First-principles data

Crystal, Symmetry, Case, Functional, Remark, Defect formation energy [eV]
Zr2RuGa8, P4/mmm, "neutral Ru-on-Zr antisite, 44-atom cell, from the pure elements", HSE06, doubtful: it includes the strain energy of another functional's geometry, 2.73